formula  space group  system  theory  result
Ag9ZnIn2  P4/mmm  neutral Ag interstitial, 24-atom cell  BLYP  DOS near EF (about ±0.4 eV) 0.278 states/eV per atom
Re₈Sc₃U  P3m1, trigonal  -  PBEsol  DOS near EF (about ±0.4 eV) 1.118 states/eV per atom; spin polarisation in the vicinity of the Fermi level 11.29 %; maximum site-projected spin moment 0.892 μB